1. Na2HCl, (11-20)-oriented slab, about 7 Å thick ({110} on the underlying cubic axes): DFT (PBE) theoretical direct band gap 3.356 eV
2. HfSiO4 (I-4m2, no. 119), (100) surface plane, 5.6 Å film: HSE06@PBE theoretical direct band gap 5.272 eV
3. MgO, (001)-oriented slab, about 8 Å thick: DFT (PBEsol) theoretical direct band gap 3.803 eV
4. Sn2SSe (P21/m), sheet, 2 layers: HSE06@PBE theoretical direct band gap 1.403 eV
5. InSbSeTe2 (R3m, no. 160), two-dimensional crystal, 1 layer: LDA (VWN) theoretical direct band gap 0.564 eV
6. CuPt-ordered InGaP2, (11-20) surface plane, 4.1 Å film: HSE06@PBE theoretical direct band gap 2.747 eV [experimental value: bulk Ga0.5In0.5P (CuPt-ordered, R3m): band gap = 1.85 eV (298 K, ordered alloy, smallest gap observed)]
7. LuNbO4 (I41/amd, no. 141), (110) surface plane, 10.1 Å film: HSE06@PBE theoretical direct band gap 5.778 eV
8. LaCuOSe (P4/nmm, no. 129), (100) surface plane, 8.0 Å film: r2SCAN+D4 theoretical direct band gap 1.775 eV [experimental value: bulk LaCuOSe (P4/nmm): band gap = 2.8 eV (direct)]
9. In4GaPAs4 (I-4m2, no. 119), (100) surface plane, 8.4 Å film: HSE06 hybrid DFT theoretical direct band gap 1.613 eV
10. Hf2ZrS6 (C2/m, no. 12), two-dimensional crystal, 2 layers: PBE+D3(BJ) theoretical direct band gap 1.168 eV
11. Ga4Se3S (Cm, no. 8), two-dimensional crystal, 4 layers: rVV10 theoretical direct band gap 0.797 eV
12. Ga2AlAs3 (Cm, no. 8), (010) surface plane, 6.0 Å film: HSE06@PBE theoretical direct band gap 1.114 eV